Q: What does r²SCAN give for a near-interface V_Al in a pseudomorphic Al0.5Ga0.5N/GaN(0001) heterostructure (depth 4.1 Å in Al0.5Ga0.5N from interface 1, GaN Ga-face (0001) contacting Al0.5Ga0.5N, bonded to 4 N) (remark: one site in one model; the same calculation in HSE06 missed its lab check)?
A: The U_eff = E(q+1) + E(q−1) − 2E(q) at q = -1 is 0.44 eV and the U_eff = E(q+1) + E(q−1) − 2E(q) at q = -2 is 0.24 eV.

Task: estimate the HISS result for an extra oxygen atom in an interstitial position near the SiO2/SiC(1-100) boundary (4H polytype) (0.0 Å into 4H-SiC from interface 2, bonded to 1 C + 1 Si at charge +1 and to 2 Si at charge -2) (remark: one site in one model; its rebonding leaves an atom further out short of a bond; the defect moves or rebonds away from this site; its depth differs with its charge; the same calculation in HSE06 missed its lab check).
Answer: U_eff = E(q+1) + E(q−1) − 2E(q) at q = -1 -0.76 eV

Task: estimate the HISS result for substitutional Zr on the Si site near the interface of orthorhombic Hf0.5Zr0.5O2(100) on amorphous SiO2 (interface 1, depth 1.5 Å into a-SiO2, 4 oxygen neighbors) (remark: one site in one model; the same calculation in HSE06 missed its lab check).
Answer: U_eff = E(q+1) + E(q−1) − 2E(q) at q = -1 0.67 eV

Task: estimate the r²SCAN result for a Ge vacancy near the interface of SiO2 on Si0.5Ge0.5(001) strained to Si (2.1 Å into the Si0.5Ge0.5 from interface 1, at a site bonded to 2 Ge + 2 Si) (remark: one site in one model; the defect moves or rebonds away from this site; includes a wider rearrangement of the stack; the carrier is trapped on other atoms nearby; its rebonding leaves an atom further out short of a bond; the same calculation in HSE06 missed its lab check).
Answer: U_eff = E(q+1) + E(q−1) − 2E(q) at q = 0 0.52 eV and U_eff = E(q+1) + E(q−1) − 2E(q) at q = -1 0.28 eV